DFT results

At the DFT-r2SCAN level, V5CuB6 (Amm2) shows a minimum plasma energy ħω_p over all directions of 1.94 eV, a max. eigenvalue of the ωp tensor of 4.04 eV, a plasma frequency along the a axis of 4.04 eV, a plasma energy along the b direction of 3.48 eV, a c-axis plasma frequency of 1.94 eV and a root-mean-square band velocity at EF of 2.75 10⁵ m/s.